At the DFT (PBEsol) level, Hf<sub>3</sub>TiCN<sub>3</sub> (space group No. 221) shows a bulk modulus B of 280 GPa.
According to SevenNet-0 (machine-learned potential), CaGeSeO6 (space group P312) has a bulk modulus B of 109 GPa.
At the HISS+SOC level, Ba<sub>5</sub>Bi<sub>2</sub>O<sub>2</sub> (space group No. 123) shows a bulk modulus B of 40 GPa.
According to r2SCAN meta-GGA, rocksalt YP has a bulk modulus B of 90 GPa.